Computed values

Compound	Symmetry	Case	Functional	Nuclear quadrupole coupling constant of ¹⁷O [MHz]	Integrated spin magnetization in the atom's Voronoi volume [electrons]
monoclinic zirconia	-	Nb_Zr-Hf_Zr, charge -1, spin 1, about C1 symmetry, nucleus: O with 3 Zr at 2.13 to 2.24 Å and 1 Nb at 2.21 Å, 2.21 Å from the atom with the most spin	r2SCAN on HSE06 geometries	-1.06	0.057
wurtzite ZnO	P63mc	Cu on Zn's site next to Mg on Zn's site, charge 0, spin 1/2, about C1 symmetry, nucleus: O with 3 Zn at 1.96 Å and 1 Cu at 2.04 Å, 2.04 Å from the atom with the most spin	r2SCAN on HSE06 geometries	0.94	0.024